At the PBEsol + non-self-consistent spin-orbit coupling on rescaled r2SCAN geometries level, a freestanding [111]-oriented nanowire, 0.81 nm in diameter, of AlIr (Pm-3m, #221) (20 atoms per unit cell, composition Al$_{10}$Ir$_{10}$) shows a N(E$_F$) of 0.573 states/(eV atom).
According to GGA-PBEsol, amorphous W$_{65}$C$_{35}$ (a-W$_{65}$C$_{35}$) (generated by melt quenching) (remark: some light atoms bonded to each other; a learned potential made the glass) has an electronic density of states at the Fermi energy of 0.47 states/(eV atom).
According to GGA-PBEsol, a freestanding 4.99-nm-thick (110)-oriented thin film of AlCo (Pm-3m, #221) (25 ML thick) has a N(E$_F$) of 0.354 states/(eV atom).
At the GGA-PBEsol level, randomly placed Ti atoms on Si sites in TiSi2 (Cmcm) (3.0 per 100 lattice sites, or 5% of the Si sites) shows a N(E$_F$) of 0.33 states/(eV atom).
According to r2SCAN meta-GGA, a freestanding [110]-oriented nanowire, 0.82 nm in diameter, of MoSi$_2$ (I4/mmm, #139) (18 atoms per unit cell, composition Mo$_6$Si$_{12}$) (remark: magnetic here, unlike the bulk, perhaps spuriously; functionals differ widely on its moments; its moments gain little, and may vanish with more k-points) has a N(E$_F$) of 0.461 states/(eV atom).
According to GGA-PBEsol, randomly placed Si atoms on Ni sites in NiSi (Pnma) (6.2 per 100 lattice sites, or 12% of the Ni sites) (remark: a cell changed shape, which a film might not allow) has a N(E$_F$) of 0.34 states/(eV atom).
At the RPBE on rescaled r2SCAN geometries level, a freestanding 0.54-nm-thick (010)-oriented thin film of PtSi (Pnma, #62) (3 ML thick) shows a N(E$_F$) of 0.348 states/(eV atom).
At the PBEsol on rescaled r2SCAN geometries level, a freestanding 0.7-nm-thick (10-10)-oriented thin film of Ru (P6$_3$/mmc, #194) (6-atomic-layer slab, Ru-terminated on both sides with an unrelaxed first interlayer spacing of 0.78 Å) (remark: functionals differ widely on its moments) shows a N(E$_F$) of 1.64 states/(eV atom).
At the GGA-PBEsol level, a free-standing 4.98 nm thick (111) film of Pt (Fm-3m) (22 atomic layers) shows a N(E$_F$) of 2.02 states/(eV atom).
At the r2SCAN on PBEsol geometries level, randomly distributed Al_Ta substitutional defects in Ta (Im-3m, #229) (12.0 defects per 100 lattice sites) shows a N(E$_F$) of 0.98 states/(eV atom).
According to PBEsol + non-self-consistent spin-orbit coupling on rescaled r2SCAN geometries, a freestanding 1.19-nm-thick (101)-oriented thin film of WSi$_2$ (I4/mmm, #139) (atomic layers: 12, termination: Si on W (both surfaces), as-cut outer layer spacing: 0.99 Å) has a N(E$_F$) of 0.463 states/(eV atom).
At the RPBE on rescaled r2SCAN geometries level, a freestanding [110]-oriented nanowire, 0.42 nm in diameter, of CoSi (P2$_1$3, #198) (8 atoms per unit cell, composition Co$_4$Si$_4$) (remark: partly reconstructed from the ideal cut; another spin state competes) shows an electronic DOS per atom at the Fermi energy (smearing applied, Fermi energy in the bandgap) of 0.267 states/(eV atom).